Simulation summary

Calculations on In on Cd's site next to Na on Cd's site in zinc-blende CdTe (F-43m) (charge 0) with r²SCAN (remark: such values missed their lab check, which had only other elements) yield an initial-state chemical shift of the tellurium 3d binding energy for one atom 5.0 Å from the centre of the defect, referenced to the perfect lattice of -0.55 eV, an initial-state Cd 3d core-level binding-energy shift relative to the perfect crystal, averaged over 2 atoms 6.1 Å from the defect center of 0.13 eV, an initial-state Cd 3d core-level binding-energy shift relative to the perfect crystal, averaged over 2 atoms 6.2 Å from the defect center of -0.14 eV and an initial-state chemical shift of the cadmium 3d binding energy for one atom 7.0 Å from the centre of the defect, referenced to the perfect lattice of -0.15 eV.